{"compound": "the product complex of the gas-phase abstraction TiCl4 + CH3 → TiCl3 + CH3Cl", "system": "doublet", "method": "PW6B95-D3(BJ)//ωB97X-D3(BJ)", "remark": "not checked against measurements", "ΔH(298 K) relative to separated reactants [kJ/mol]": -44.5}
{"compound": "the gas-phase protolysis RhCp(CO)2 + CH3OH → Rh(CH3O)(CO)2 + CpH", "method": "transition-state theory with Eckart tunneling on ωB97M-V//ωB97X-D3(BJ)", "remark": "this method missed its lab check on rates", "log10 of the per-collision reaction probability at 100 °C in the high-pressure limit": -23.9, "log10 of the per-collision reaction probability at 200 °C in the high-pressure limit": -18.7, "log10 of the per-collision reaction probability at 300 °C in the high-pressure limit": -15.6, "log10 of the per-collision reaction probability at 400 °C in the high-pressure limit": -13.9}
{"compound": "non-crystalline Al2O3 with 7.2 surface OH groups per square nanometer", "system": "reaction O-H* + InMe3 → O-InMe2* + CH4 (InMe3 = trimethylindium), 1.11 nm² cell, gas at 10 Pa", "method": "transition-state theory on rev-vdW-DF2//r2SCAN+rVV10", "remark": "this method missed its lab check on sticking probabilities; includes a surface proton's move; one patch of a glass that a learned potential made; the slab has a lower form; with estimated vibrations", "activation energy for reaction out of the adsorbed state from the Arrhenius equation at 250 °C [eV]": 0.23, "decadic logarithm of the rate coefficient in s⁻¹ for reaction out of the adsorbed state at 250 °C": 10.8}
{"compound": "isolated Cr⁰–Tl⁰ atom pair", "system": "lowest electronic state found, head-on collision, by centre-of-mass energy", "method": "scalar-relativistic Hartree-Fock", "remark": "not checked against measurements; lacks spin-orbit coupling, which matters here", "closest-approach distance at 1 eV [angstrom]": 2.335, "closest-approach distance at 3 eV [angstrom]": 2.083, "closest-approach distance at 10 eV [angstrom]": 1.772, "closest-approach distance at 30 eV [angstrom]": 1.477, "closest-approach distance at 100 eV [angstrom]": 1.159}
{"compound": "TaLiO3", "space_group": "R3c", "system": "LiNbO3-type structure, in compression along [0001], other stresses relaxed", "method": "DFT-r2SCAN", "remark": "past the first instability in r2SCAN", "transverse strain along [2-1-10] at 14% compressive strain [%]": 4.6, "transverse strain along [2-1-10] at 16% compressive strain [%]": 5.2, "transverse strain along [2-1-10] at 18% compressive strain [%]": 5.8, "transverse strain along [2-1-10] at 20% compressive strain [%]": 6.2, "transverse strain along [2-1-10] at 22% compressive strain [%]": 6.3, "transverse strain along [2-1-10] at 24% compressive strain [%]": 6.1}
{"compound": "gas-phase reaction TeEt2 → TeEt + Et", "method": "CCSD(T)//PBE0-D3(BJ)", "DH_298 (bond dissociation enthalpy) [kJ/mol]": 218.5}
{"compound": "atomic Cl adsorbed on Al-terminated θ-CuAl2(001)", "method": "detailed balance with unit sticking on RPBE//rev-vdW-DF2", "remark": "the same calculation in rev-vdW-DF2 missed its lab check on binding energies", "lg(k_des/s⁻¹) at T = 200 °C": -23.9, "lg(k_des/s⁻¹) at T = 300 °C": -17.3, "lg(k_des/s⁻¹) at T = 400 °C": -12.7}
{"compound": "MoP", "space_group": "P-6m2", "system": "freestanding 0.8-nm-thick (0001)-oriented thin film, 5 atomic layers, both faces Mo-terminated, with 5.5 Cl atoms/nm² adsorbed in an ordered layer on the top face, 300 K, current along [1-100]", "method": "RPBE on rescaled r2SCAN geometries", "remark": "not checked against measurements; the adsorbed atoms are so close that they probably repel and overlap", "ballistic-limit G/W [G₀/nm]": 7.40, "Sharvin conductance per unit area [×10¹⁵ S/m²]": 0.717, "Sharvin conductance per unit area relative to the bulk value": 1.20, "bulk-normalized conductivity (CRTA, same τ as bulk)": 0.510}
{"compound": "cubic Laves phase Pt2Na", "system": "r2SCAN structure", "method": "r2SCAN + Boltzmann transport with a constant mean free path", "remark": "this method missed its lab check", "single-band carrier concentration at 295 K from the absolute value of the mean R_H [×10²² cm⁻³]": 3.49, "μ_H/λ at 295 K (mean free path λ in nm) [cm²/(V s)]": 1.37}
{"compound": "reaction Cu(hfac)(vtms)* + O* → Cu(CF3C(O)CC(CF3)O)(vtms)* + OH* on Cu(111)", "system": "hfac: hexafluoroacetylacetonate, vtms: vinyltrimethylsilane, SiC5H12", "method": "rev-vdW-DF2", "remark": "this method puts whole depositions too far uphill", "reaction energy relative to isolated adsorbed species, without coadsorbate interactions [eV]": -0.10}
{"compound": "Li", "space_group": "Im-3m", "system": "(111) top surface, current along [10-1], single crystal with fully diffuse surfaces", "method": "r2SCAN + a Boltzmann size-effect model", "remark": "not checked against measurements", "295 K resistivity of a square nanowire, 5 nm × 5 nm cross-section [micro-ohm cm]": 33.1, "295 K resistivity of a square nanowire, 10 nm × 10 nm cross-section [micro-ohm cm]": 21.7, "295 K resistivity of a square nanowire, 20 nm × 20 nm cross-section [micro-ohm cm]": 15.8}
{"compound": "Be2Ta3", "space_group": "P4/mbm", "method": "DFT-HSE06", "remark": "not checked against measurements", "resistivity–mean free path product for transport along a, constant-λ approximation [×10⁻¹⁶ Ω m²]": 12.1, "(ρ₀λ)_c, constant mean free path [×10⁻¹⁶ Ω m²]": 6.80, "directionally averaged resistivity–mean free path product, constant-λ approximation [×10⁻¹⁶ Ω m²]": 9.60}